With harmonic transition-state theory on optB88-vdW//rev-vdW-DF2, we obtain for the reaction Co(CH3C(O)CC(CH3)O)(acac)2* → Co(acac)2* + CH3C(O)CC(CH3)O* on Co/Si-terminated CoSi2(110) (acac: acetylacetonate) (remark: the same calculation in rev-vdW-DF2 missed its lab check on barriers; the barrier may be too low, as DFT didn't follow the whole path; the saddle is mainly another motion than the bond's breaking) a log10 of the forward rate coefficient in s⁻¹ at 200 °C of 11.1, a log10 of the forward rate coefficient in s⁻¹ at 300 °C of 11.4 and a log10 of the forward rate coefficient in s⁻¹ at 400 °C of 11.6.

Calculations on SiH<sub>3</sub>CH<sub>3</sub>* → SiH<sub>2</sub>CH<sub>3</sub>* + H* on a CoSi(100) slab (Co/Si-terminated) with a preadsorbed Cp coverage of 1.9 nm⁻² (1.56 nm² cell) with harmonic transition-state theory on r2SCAN+rVV10//rev-vdW-DF2 (remark: the same calculation in rev-vdW-DF2 missed its lab check on clean surfaces' barriers; it may split as it lands; the slab's lower magnetic state isn't used) yield a log10 of the forward rate coefficient in s⁻¹ at 200 °C of 11.9, a log10 of the forward rate coefficient in s⁻¹ at 300 °C of 12.1 and a log10 of the forward rate coefficient in s⁻¹ at 400 °C of 12.3.

Calculations on the reaction Ru(Me-amd)2(CO)2* → Ru(Me-amd)(CO)2* + Me-amd* on Ru(0001) precovered with 12.6 Si per nm² (1.59 nm² cell, Me-amd: N,N'-dimethylacetamidinate) with harmonic transition-state theory on r2SCAN+rVV10//rev-vdW-DF2 (remark: the same calculation in rev-vdW-DF2 missed its lab check on clean surfaces' barriers; the surface itself rearranges; an adsorbed state may be short-lived; the layer has a lower arrangement that the search missed; the search may have missed a lower arrangement of the layer; the path may rise further; only an estimate, as no saddle converged; may be too fast, as any rise to the separated fragments isn't counted) yield a log10 of the forward rate coefficient in s⁻¹ at 200 °C of 12.4, a log10 of the forward rate coefficient in s⁻¹ at 300 °C of 12.4 and a log10 of the forward rate coefficient in s⁻¹ at 400 °C of 12.5.

With harmonic transition-state theory on rev-vdW-DF2, we obtain for the reaction Mo(CH2CHCH2)Cp(CO)2* → Mo(cyclo[CCHCHCHCH])(CH2CHCH2)(CO)2* + H* on Mo(321) precovered with 10.8 H per nm² (1.67 nm² cell) (remark: this method missed its lab check on clean surfaces' barriers; an adsorbate's ring lies on the surface, and has nearly left its metal; the barrier may be too high, as the path starts above the reactants' lowest state; the barrier may be too low, as DFT didn't follow the whole path; may be too fast, as any rise to the separated fragments isn't counted) a log10 of the forward rate coefficient in s⁻¹ at 200 °C of 4.6, a log10 of the forward rate coefficient in s⁻¹ at 300 °C of 6.3 and a log10 of the forward rate coefficient in s⁻¹ at 400 °C of 7.5.

With harmonic transition-state theory on RPBE//rev-vdW-DF2, we obtain for the decomposition of HfNF<sub>2</sub>* into HfF<sub>2</sub>* and N* over Hf/N-terminated HfN(100) (remark: the saddle has no imaginary mode on a rigid slab; a much lower path may exist) a log10 of the forward rate coefficient in s⁻¹ at 200 °C of -14.9, a log10 of the forward rate coefficient in s⁻¹ at 300 °C of -10.0, a log10 of the forward rate coefficient in s⁻¹ at 400 °C of -6.5 and a log₁₀(k_−1/s⁻¹), reverse step, per site with θ = 1 for each reacting adsorbate, T = 300 °C of 9.3.

With harmonic transition-state theory on RPBE//rev-vdW-DF2, we obtain for CH<sub>3</sub>CHCH<sub>2</sub>* → CH<sub>2</sub>CHCH<sub>2</sub>* + H* on δ-Ni<sub>2</sub>Si(100) (b < a < c), Ni-terminated, 13.4 Si nm⁻² precoverage (1.05 nm² cell) (remark: the surface itself rearranges; the barrier may be too high, as the path starts above the reactants' lowest state) a log10 of the forward rate coefficient in s⁻¹ at 200 °C of 0.3, a log10 of the forward rate coefficient in s⁻¹ at 300 °C of 2.7, a log10 of the forward rate coefficient in s⁻¹ at 400 °C of 4.3 and a log₁₀(k_−1/s⁻¹), reverse step, per site with θ = 1 for each reacting adsorbate, T = 300 °C of 2.8.

Calculations on H loss from adsorbed HCOOH to give COOH* and H* on Ir(111) after preadsorption of 1.9 C5H5 per nm² (1.61 nm² cell) with harmonic transition-state theory on RPBE//rev-vdW-DF2 (remark: the layer has a lower arrangement that the search missed; the reactant is unbound in this method, so this means little) yield a log10 of the forward rate coefficient in s⁻¹ at 200 °C of 10.1, a log10 of the forward rate coefficient in s⁻¹ at 300 °C of 10.5 and a log10 of the forward rate coefficient in s⁻¹ at 400 °C of 10.9.

Calculations on the elementary step AlHI* → AlH* + I* on the Al/Cu-terminated η2-CuAl(001) surface, with cell axes ordered b < c < a with harmonic transition-state theory on RPBE//rev-vdW-DF2 yield a log10 of the forward rate coefficient in s⁻¹ at 200 °C of 9.1, a log10 of the forward rate coefficient in s⁻¹ at 300 °C of 9.7, a log10 of the forward rate coefficient in s⁻¹ at 400 °C of 10.1 and a log₁₀(k_−1/s⁻¹), reverse step, per site with θ = 1 for each reacting adsorbate, T = 300 °C of 8.1.

With harmonic transition-state theory on RPBE//rev-vdW-DF2, we obtain for H loss from cyclo[CH<sub>2</sub>CH<sub>2</sub>CHCHCH<sub>2</sub>CHCHCH]* to the surface, giving cyclo[CH<sub>2</sub>CHCHCH<sub>2</sub>CHCHCHCH]* + H*, on Rh(100) a log10 of the forward rate coefficient in s⁻¹ at 200 °C of 9.5, a log10 of the forward rate coefficient in s⁻¹ at 300 °C of 10.0, a log10 of the forward rate coefficient in s⁻¹ at 400 °C of 10.3 and a log₁₀(k_−1/s⁻¹), reverse step, per site with θ = 1 for each reacting adsorbate, T = 300 °C of 5.3.

Calculations on the surface step Al(acac)I2* → AlI<sub>2</sub>* + acac* on Ni<sub>2</sub>Al<sub>3</sub>(10-11), Al-terminated slab (acac: acetylacetonate) with harmonic transition-state theory on RPBE//rev-vdW-DF2 (remark: DFT didn't follow the whole path) yield a log10 of the forward rate coefficient in s⁻¹ at 200 °C of 6.8, a log10 of the forward rate coefficient in s⁻¹ at 300 °C of 8.0, a log10 of the forward rate coefficient in s⁻¹ at 400 °C of 8.8, a log₁₀(k_−1/s⁻¹), reverse step, per site with θ = 1 for each reacting adsorbate, T = 300 °C of 5.4 and a common logarithm of the reaction probability per molecule striking the surface from the gas at 300 °C of -4.2.

With harmonic transition-state theory on optB88-vdW//rev-vdW-DF2, we obtain for Al(CH<sub>3</sub>)<sub>2</sub>Cl* → Al(CH<sub>3</sub>)Cl* + CH<sub>3</sub>* on Br-precovered, Al-terminated Al<sub>3</sub>Ti(110) (8.6 Br/nm²) (1.4 nm² cell) (remark: the same calculation in rev-vdW-DF2 missed its lab check on clean surfaces' barriers; the surface itself rearranges; the layer rearranges into a lower form than its reference; the layer has a lower arrangement that the search missed; counts from the reactant's rearranged layer; the top may be too high, as its layer is in a higher form than the reactant's; may include a further rebuilding of the surface; a lower path, on which other bonds change too, may exist; only an estimate, as no saddle converged; may be too fast, as any rise to the separated fragments isn't counted) a log10 of the forward rate coefficient in s⁻¹ at 200 °C of -39.3, a log10 of the forward rate coefficient in s⁻¹ at 300 °C of -30.4 and a log10 of the forward rate coefficient in s⁻¹ at 400 °C of -24.3.

Calculations on the reaction Ti(CH3CH(CH2)O)* → Ti* + CH3CH(CH2)O* on Si/Ti-terminated Ti5Si3(0001) with harmonic transition-state theory on optB88-vdW//rev-vdW-DF2 (remark: the same calculation in rev-vdW-DF2 missed its lab check on barriers; the barrier may be too low, as DFT didn't follow the whole path) yield a log10 of the forward rate coefficient in s⁻¹ at 200 °C of -1.6, a log10 of the forward rate coefficient in s⁻¹ at 300 °C of 0.9 and a log10 of the forward rate coefficient in s⁻¹ at 400 °C of 2.7.

With harmonic transition-state theory on optB88-vdW//rev-vdW-DF2, we obtain for OH* dissociation to H* and O* on the Al/Ru-terminated RuAl(110) surface (remark: the same calculation in rev-vdW-DF2 missed its lab check on barriers) a log10 of the forward rate coefficient in s⁻¹ at 200 °C of 5.5, a log10 of the forward rate coefficient in s⁻¹ at 300 °C of 6.8, a log10 of the forward rate coefficient in s⁻¹ at 400 °C of 7.6 and a log₁₀(k_−1/s⁻¹), reverse step, per site with θ = 1 for each reacting adsorbate, T = 300 °C of 1.3.

Calculations on bond scission in adsorbed SiCl2CH2CHCH2 yielding SiClCH2CHCH2* + Cl* on the Ni/Si termination of NiSi(010) (Miller indices for b < a < c) with harmonic transition-state theory on r2SCAN+rVV10//rev-vdW-DF2 (remark: the same calculation in rev-vdW-DF2 missed its lab check on barriers) yield a log10 of the forward rate coefficient in s⁻¹ at 200 °C of 8.9, a log10 of the forward rate coefficient in s⁻¹ at 300 °C of 9.6, a log10 of the forward rate coefficient in s⁻¹ at 400 °C of 10.1 and a log₁₀(k_−1/s⁻¹), reverse step, per site with θ = 1 for each reacting adsorbate, T = 300 °C of 7.6.

With harmonic transition-state theory on r2SCAN+rVV10//rev-vdW-DF2, we obtain for the dissociation of adsorbed Si<sub>2</sub>Cl<sub>6</sub> into adsorbed SiCl<sub>2</sub>SiCl<sub>3</sub> and adsorbed Cl on the Si-terminated (011) surface of IrSi (b < a < c setting) precovered with 5.1 F per nm² (1.57 nm² cell) (remark: the same calculation in rev-vdW-DF2 missed its lab check on clean surfaces' barriers; the saddle has no imaginary mode on a rigid slab; may be too fast, as any rise to the separated fragments isn't counted) a log10 of the forward rate coefficient in s⁻¹ at 200 °C of -4.0, a log10 of the forward rate coefficient in s⁻¹ at 300 °C of -1.3, a log10 of the forward rate coefficient in s⁻¹ at 400 °C of 0.6 and a log10 γ (reaction probability per gas-phase collision with the surface, no blocking by the layer, 300 °C) of -13.2.

Calculations on the reaction SiH3N(CH3)2* → SiH2N(CH3)2* + H* on Si-terminated tetragonal MoSi2(112) precovered with 3.6 (Cp) per nm² (1.65 nm² cell) with harmonic transition-state theory on RPBE//rev-vdW-DF2 (remark: the layer rearranges into a higher form than its reference, and a lower one may exist; the search may have missed a lower arrangement of the layer; may be too fast, as any rise to the separated fragments isn't counted; the reactant is unbound in this method, so this means little) yield a log10 of the forward rate coefficient in s⁻¹ at 200 °C of -10.7, a log10 of the forward rate coefficient in s⁻¹ at 300 °C of -7.1 and a log10 of the forward rate coefficient in s⁻¹ at 400 °C of -4.5.

Calculations on the reaction ZrCl4* + AlCl2* → AlCl3* + ZrCl3* on D0₂₃-structured ZrAl3(110) with Al termination with harmonic transition-state theory on r2SCAN+rVV10//rev-vdW-DF2 (remark: the same calculation in rev-vdW-DF2 missed its lab check on barriers; close to its periodic image, so may depend on the cell's size) yield a common logarithm of the rate constant of the forward reaction in s⁻¹ per site, at 200 °C and unit coverages of 6.2, a common logarithm of the rate constant of the forward reaction in s⁻¹ per site, at 300 °C and unit coverages of 7.3, a common logarithm of the rate constant of the forward reaction in s⁻¹ per site, at 400 °C and unit coverages of 8.1 and a log₁₀(k_−1/s⁻¹), reverse step, per site with θ = 1 for each reacting adsorbate, T = 300 °C of 11.7.

With harmonic transition-state theory on optB88-vdW//rev-vdW-DF2, we obtain for Al(CH<sub>3</sub>)<sub>3</sub>* + WOF<sub>4</sub>* → Al(CH<sub>3</sub>)<sub>3</sub>F* + WOF<sub>3</sub>* on W(110) (remark: the same calculation in rev-vdW-DF2 missed its lab check on barriers; further bonds break past the saddle) a common logarithm of the rate constant of the forward reaction in s⁻¹ per site, at 200 °C and unit coverages of 10.9, a common logarithm of the rate constant of the forward reaction in s⁻¹ per site, at 300 °C and unit coverages of 11.3 and a common logarithm of the rate constant of the forward reaction in s⁻¹ per site, at 400 °C and unit coverages of 11.5.

Calculations on the formation of Al(N(CH<sub>3</sub>)<sub>2</sub>)3* and Cl* from Al(N(CH<sub>3</sub>)<sub>2</sub>)3Cl* on the NiAl(100) slab terminated by Al atoms with harmonic transition-state theory on rev-vdW-DF2 (remark: this method missed its lab check on barriers; DFT didn't follow the whole path) yield a log10 of the forward rate coefficient in s⁻¹ at 200 °C of 8.0, a log10 of the forward rate coefficient in s⁻¹ at 300 °C of 8.9, a log10 of the forward rate coefficient in s⁻¹ at 400 °C of 9.6 and a log₁₀(k_−1/s⁻¹), reverse step, per site with θ = 1 for each reacting adsorbate, T = 300 °C of 4.5.

With harmonic transition-state theory on RPBE//rev-vdW-DF2, we obtain for the reaction Cu(cyclo[CCHCHCHCH])(P(CH3)3)* → Cu(P(CH3)3)* + cyclo[CCHCHCHCH]* on Al-terminated θ-CuAl2(001) (remark: no saddle, as the path falls straight to the products) a log10 of the forward rate coefficient in s⁻¹ at 200 °C of 10.7, a log10 of the forward rate coefficient in s⁻¹ at 300 °C of 10.9, a log10 of the forward rate coefficient in s⁻¹ at 400 °C of 11.1 and a log₁₀(k_−1/s⁻¹), reverse step, per site with θ = 1 for each reacting adsorbate, T = 300 °C of 3.5.

Calculations on the reaction Hf(cyclo[CCHCHCHCH])CpCl2* → HfCpCl2* + cyclo[CCHCHCHCH]* on Si-terminated HfSi(210) (axes b < c < a) with harmonic transition-state theory on optB88-vdW//rev-vdW-DF2 (remark: the same calculation in rev-vdW-DF2 missed its lab check on barriers; an adsorbate's ring lies on the surface, and has nearly left its metal; no saddle was found on the path) yield a log10 of the forward rate coefficient in s⁻¹ at 200 °C of 7.9, a log10 of the forward rate coefficient in s⁻¹ at 300 °C of 9.0 and a log10 of the forward rate coefficient in s⁻¹ at 400 °C of 9.7.

With harmonic transition-state theory on r2SCAN+rVV10//rev-vdW-DF2, we obtain for SiH<sub>3</sub>N(CH<sub>3</sub>)<sub>2</sub>* → N(CH<sub>3</sub>)<sub>2</sub>* + SiH<sub>3</sub>* on O-precovered, Si-terminated Mo<sub>3</sub>Si(110) (16.3 O/nm²) (1.35 nm² cell) (remark: the same calculation in rev-vdW-DF2 missed its lab check on clean surfaces' barriers; the surface itself rearranges; the layer rearranges into a lower form than its reference; it may split as it lands; the barrier may be too high, as the path starts above the reactants' lowest state; counts from the reactant's rearranged layer; the top may be too high, as its layer is in a higher form than the reactant's; the search may have missed a lower arrangement of the layer; may include a further rebuilding of the surface; may be too fast, as any rise to the separated fragments isn't counted) a log10 of the forward rate coefficient in s⁻¹ at 200 °C of -13.4, a log10 of the forward rate coefficient in s⁻¹ at 300 °C of -8.9 and a log10 of the forward rate coefficient in s⁻¹ at 400 °C of -5.6.

With harmonic transition-state theory on RPBE//rev-vdW-DF2, we obtain for the reaction AlCpI* → Al(Cp)* + I* on Al/Rh-terminated RhAl(110) (remark: an adsorbate's ring lies on the surface, and has nearly left its metal; the barrier may be far too high, as the path may not begin at the reactant's lowest pose) a log10 of the forward rate coefficient in s⁻¹ at 200 °C of 11.7, a log10 of the forward rate coefficient in s⁻¹ at 300 °C of 12.1 and a log10 of the forward rate coefficient in s⁻¹ at 400 °C of 12.4.